DFT results

Within GGA-PBEsol, Ge1 N4 Si1 Sn1 [I2_12_12_1] (remark: doubtful: the cell and its end members may not have kept one structure) is found to have an energy of mixing from GeSi2N4 and GeSn2N4 in the I-42d structure of 18.53 meV/atom.
ordered GeSn0.5Si1.5N4 [C2] was studied in LDA, where its energy of mixing from GeSi2N4 and GeSn2N4 in the I-42d structure equals 50.87 meV/atom.
Ge2Sn3SiN8 [C2] was studied in SevenNet-l3i5 (machine-learned potential) (remark: doubtful: the cell and its end members may not have kept one structure), where its energy of mixing from GeSi2N4 and GeSn2N4 in the I-42d structure equals 40.65 meV/atom.